PBEsol predicts that the sodium calcium lead bromide Na₂CaPbBr₆ (No. 146) has a shear modulus (Hill average) of 7.29 GPa, a Young's modulus (Hill average) of 19.63 GPa, an elastic constant C11 of 29.83 GPa, an elastic constant C12 of 16.78 GPa and an elastic constant C13 of 17.34 GPa.